Relaxed structures from a DFT study of the reaction Ru(cymene)(chd)* → Ru(cyclo[C(CH(CH2)(CH3))CHCHC(CH3)CHCH])(chd)* + H* on Ru(10-15) precovered with 5.9 NH per nm²

They can include metastable forms and reference structures, such as a clean host or a free molecule. Learned potentials proposed many of the starting structures, and made any amorphous part.

A slab (H10N10Ru100), relaxed in rev-vdW-DF2 with the first 50 atoms held:
120
Lattice="14.2115 0 0 -6.4626 11.9131 0 0 0 25" pbc="T T F"
Ru 7.378 0.919 6
Ru 6.086 3.301 6
Ru 4.793 5.684 6
Ru 3.501 8.067 6
Ru 2.208 10.449 6
Ru 0.273 0.148 6.134
Ru -1.02 2.53 6.134
Ru -2.312 4.913 6.134
Ru -3.605 7.296 6.134
Ru -4.897 9.678 6.134
Ru 4.793 1.058 6.803
Ru 3.501 3.441 6.803
Ru 2.208 5.824 6.803
Ru 0.916 8.206 6.803
Ru -0.377 10.589 6.803
Ru 11.899 0.287 6.937
Ru 10.607 2.67 6.937
Ru 9.314 5.053 6.937
Ru 8.022 7.435 6.937
Ru 6.729 9.818 6.937
Ru 2.208 1.198 7.607
Ru 0.916 3.581 7.607
Ru -0.377 5.963 7.607
Ru -1.669 8.346 7.607
Ru -2.962 10.729 7.607
Ru 9.314 0.427 7.741
Ru 8.022 2.81 7.741
Ru 6.729 5.192 7.741
Ru 5.437 7.575 7.741
Ru 4.144 9.957 7.741
Ru -0.377 1.338 8.411
Ru -1.669 3.72 8.411
Ru -2.962 6.103 8.411
Ru -4.254 8.485 8.411
Ru -5.547 10.868 8.411
Ru 6.729 0.567 8.544
Ru 5.437 2.949 8.544
Ru 4.144 5.332 8.544
Ru 2.852 7.714 8.544
Ru 1.559 10.097 8.544
Ru 11.25 1.477 9.214
Ru 9.957 3.86 9.214
Ru 8.665 6.242 9.214
Ru 7.372 8.625 9.214
Ru 6.08 11.008 9.214
Ru 4.144 0.706 9.348
Ru 2.852 3.089 9.348
Ru 1.559 5.471 9.348
Ru 0.267 7.854 9.348
Ru -1.026 10.237 9.348
Ru 8.669 1.641 10.009
Ru 7.375 3.997 10.006
Ru 6.097 6.363 10.031
Ru 4.807 8.777 10.016
Ru 3.514 11.145 10.032
Ru 1.555 0.846 10.108
Ru 0.279 3.222 10.11
Ru -1.027 5.626 10.138
Ru -2.306 7.981 10.136
Ru -3.61 10.386 10.112
Ru 6.084 1.767 10.808
Ru 4.789 4.128 10.804
Ru 3.49 6.519 10.795
Ru 2.208 8.895 10.805
Ru 0.892 11.253 10.784
Ru 13.177 0.962 10.925
Ru 11.888 3.371 10.895
Ru 10.593 5.761 10.934
Ru 9.289 8.112 10.92
Ru 8.006 10.514 10.937
Ru 3.493 1.827 11.582
Ru 2.153 4.281 11.646
Ru 0.9 6.61 11.608
Ru -1.73 11.372 11.597
Ru -0.406 9.062 11.694
Ru 10.602 1.125 11.763
Ru 8.003 5.916 11.839
Ru 6.696 8.236 11.772
Ru 5.418 10.637 11.755
Ru 9.342 3.489 11.861
Ru -3.049 9.242 12.318
Ru -4.298 11.56 12.325
Ru 0.979 2.015 12.385
Ru -0.373 4.415 12.358
Ru 8.014 1.14 12.49
Ru 5.303 6.028 12.492
Ru -1.578 6.878 12.452
Ru 4.126 8.389 12.472
Ru 2.858 10.744 12.534
Ru 6.59 3.565 12.635
Ru 12.594 2.21 13.113
Ru 8.694 9.344 13.085
Ru 7.443 11.764 13.074
N 8.23 4.469 13.218
Ru 11.364 4.545 13.247
Ru 2.898 6.257 13.239
Ru 9.96 7.028 13.192
Ru 5.401 1.435 13.337
N 10.495 2.545 13.34
Ru 4.102 3.722 13.303
Ru 1.573 8.489 13.253
N 7.94 7.436 13.423
Ru 0.335 10.963 13.351
N 2.111 3.321 13.508
N -0.427 8.178 13.557
N 2.054 11.814 14.033
N -2.634 6.349 14.094
H 10.023 2.291 14.218
N -1.146 3.881 14.159
H 8.54 4.662 14.181
H 1.592 3.775 14.277
H 7.449 7.157 14.283
N 5.67 3.145 14.401
H -0.901 8.613 14.366
N 5.79 0.088 14.671
H 8.835 0.04 15
H -2.219 6.54 15.013
H -0.802 4.08 15.106
H 5.991 3.336 15.357
H 6.24 0.361 15.559
